Computed values

At the r²SCAN+rVV10 level, Pca2_1 ZrO2:Ge with 3.12% Ge on the cation sublattice and 3.12% uncompensated O vacancies on the O sublattice (zero stress, one Zr31GeO62 SQS supercell, coherent switching path through the t-phase) (remark: not checked against measurements) shows a polarization switching barrier of 33.5 meV per formula unit, an energy difference between the reversed and initial states at fixed dopant positions of 27.2 meV per formula unit and a half of the polarisation reversal 2P_s along the c-axis of 47.3 μC cm⁻².

According to transition-state theory on ωB97M-V//r²SCAN+rVV10, the etch step (*Si)GeF3 + HF(g) → *SiH + GeF4(g) (HF breaking the last Ge-Si back bond; once the site has reacted with 2 F2) on F-terminated Si0.5Ge0.5(100)-(2×1) surface with one F per dimer atom (four-coordinate germanium site, initial bond distances 1.70, 1.74 and 1.75 Å to fluorine and 2.38 Å to silicon, 1.22 nm² cell) (remark: r2SCAN+rVV10 missed its lab check on barriers; one random arrangement of the alloy) has a log10 of the gas-surface reaction rate per open site in s⁻¹ at 1 Torr and 25 °C, gas phase as the initial state of -29.8, a log10 of the gas-surface reaction rate per open site in s⁻¹ at 1 Torr and 250 °C, gas phase as the initial state of -15.9, a log10 of the gas-surface reaction rate per open site in s⁻¹ at 1 Torr and 600 °C, gas phase as the initial state of -8.3, a log10 k_ads→TS (s⁻¹) at 25 °C, adsorbed state as reactant of -24.8, a log10 k_ads→TS (s⁻¹) at 250 °C, adsorbed state as reactant of -8.8 and a log10 k_ads→TS (s⁻¹) at 600 °C, adsorbed state as reactant of -0.3.

According to r²SCAN on r²SCAN+rVV10 geometries, a surface O atom (bonded to 3 Al, and to Al of the adsorbate; level with the adsorbate-free surface's top heavy atom; one of 3 alike) beside reacted AlEt3 (split into C2H5Al (on O) and 2 × C2H5 (on Al)) on clean α-Al2O3(0001) (adsorbed at an areal density of 0.73/nm²) (remark: other products may be lower) has a ground-state Bader charge of O of -1.70 e, a final-state Bader charge of O, including the core-hole charge of -0.99 e and a CLS_max − CLS_min for O 1s over like atoms (initial state) of 0.22 eV.

According to r²SCAN, an Al atom inserted into amorphous TaB2 (geometry-optimized from the largest cavities, site average) (remark: not checked against measurements; a learned potential made the glass; the glass settled further at some sites) has a solution energy with respect to elemental bulk Al of 0.51 eV.

At the r²SCAN-D4//ωB97X-D3(BJ) level, the dissociative attachment process e + FeI2(CO)3 → I + FeI(CO)3⁻ in the gas phase (remark: not checked against measurements; a ground state's spin is unsure) shows a 0 K thermochemical threshold energy of -1.65 eV.

According to ωB97M-V//ωB97X-D3(BJ), gaseous tBuCl (name: tert-butyl chloride) (remark: not checked against measurements) has an adiabatic electron affinity (AEA) with the anion as a loose complex of fragments of 0.29 eV and an E(neutral) − E(anion) at the optimised anion geometry (weakly bound fragments) of 3.12 eV.

According to r²SCAN, Ta at the coincidence interface of Ru(0001) with bcc Ta(110) (most stable site, one solute atom per 0.76 nm², matched at 6:5 surface cells, rotated by 19.5°, Ta strained by 0.2% and -1.8%) (remark: an idealized interface, with no sites tried inside the Ta) has a solute-to-nearest-Ru distance for the Ta solute of 2.64 angstrom, a q_Bader of the Ta solute of 1.41 e and a V_Vor(Ta solute) of 14.0 Å3.

According to HSE06, Ar_i migration in cubic C (space group Fd-3m, #227) (path: the lowest for long-range travel, charge 0) (remark: the same calculation in r2SCAN missed its lab check) has a lowest eigenvalue of the saddle-point elastic dipole tensor relative to the orientation-averaged ground state (positive for lattice expansion) of -33.2 eV, an intermediate principal component of the activation elastic dipole, saddle point minus orientation-averaged ground state (positive if it expands the crystal) of -13.0 eV and a largest principal value of the saddle-point elastic dipole tensor relative to the orientationally averaged ground-state dipole tensor (positive for lattice expansion) of 56.1 eV.

According to r²SCAN-D4//ωB97X-D3(BJ), the gas-phase protolysis MoO2Br2 + (CH3)2NNH2 → MoO2(CH3N(CH3)NH)Br + HBr (remark: the same calculation in ωB97M-V missed its lab check on activation energies; the saddle lies below the separated products) has an activation enthalpy at 298 K relative to the separated reactants on the singlet surface of -1.6 kJ/mol.

According to scalar-relativistic r²SCAN, a single gas-phase pair of neutral Ru and Re atoms (lowest state identified, spin-unrestricted SCF) has a difference between the numbers of majority- and minority-spin electrons at 1.6 Å of 3, a difference between the numbers of majority- and minority-spin electrons at 1.8 Å of 3 and a difference between the numbers of majority- and minority-spin electrons at 2 Å of 3.

According to rev-vdW-DF2, CH3C(CH3)O adsorbed on W(110) (remark: this method missed its lab check on binding energies) has a free energy of adsorption with harmonic vibrational contributions at 200 °C and 10 Pa of -0.59 eV, a free energy of adsorption with harmonic vibrational contributions at 300 °C and 10 Pa of -0.30 eV and a free energy of adsorption with harmonic vibrational contributions at 400 °C and 10 Pa of -0.02 eV.

At the HSE06 level, interstitial hydrogen next to interstitial fluorine (H_i–F_i) in monoclinic ZrO2 (charge -1, spin 1/2, about C1 symmetry, nucleus: Zr with 7 O at 2.11 to 2.30 Å and 1 H at 2.43 Å, with the most spin) (remark: this charge is never the stable one) shows an integrated spin magnetization in the atom's Voronoi volume of 0.397 electrons, a s-orbital spin population in the atom's PAW sphere of 0.030 electrons, a p-orbital spin population in the atom's PAW sphere of -0.001 electrons, a Nd↑ − Nd↓ in the atom's PAW sphere of 0.297 electrons and a f-projected spin magnetization within the atom's PAW sphere of 0.001 electrons.

At the CCSD(T)//ωB97X-D3(BJ) level, dissociative electron capture by gaseous AsCl2(SH) to give AsCl(SH) + Cl⁻ (remark: not checked against measurements) shows a 0 K thermochemical threshold energy of -0.43 eV.

At the r²SCAN level, an O atom (bonded to 2 In and 2 Zn; 3.83 Å from the defect) at interstitial H (charge +1; as a hydroxyl; nearest metals Zn at 2.5 Å, In at 2.5 Å, In at 2.6 Å, Ga at 2.7 Å and In at 3.1 Å) in a-In–Ga–Zn–O with cation ratio In:Ga:Zn = 2:1:1 (remark: such values missed their lab check; a learned potential made the glass) shows a ¹⁷O quadrupolar coupling constant C_Q of 1.76 MHz and an electric field gradient asymmetry parameter of 0.49.

At the r²SCAN level, Al on Ge's site in diamond-cubic Ge (space group Fd-3m) (in its lowest form at each charge) shows a principal value of the isotropic elastic dipole tensor, P, for q = -1 and EF = E_VBM (positive = expansive) of 1.0 eV.

At the PBE0-D4//rev-vdW-DF2 level, solid Co(C6H10)(C5H5) (C6H10 has SMILES C=CCCC=C) (molecular crystal, space group Pc, 2 formula units per primitive cell, an ordered model of a disordered crystal) (remark: the same calculation in rev-vdW-DF2 missed its lab check on differences between like compounds) shows an electronic energy change on sublimation (no vibrational terms) of 78.8 kJ/mol, an estimated sublimation enthalpy ΔH_sub at 298 K (static ΔE_sub − 2RT) of 73.8 kJ/mol and a static sublimation energy (D4 dispersion term only) of 84.4 kJ/mol.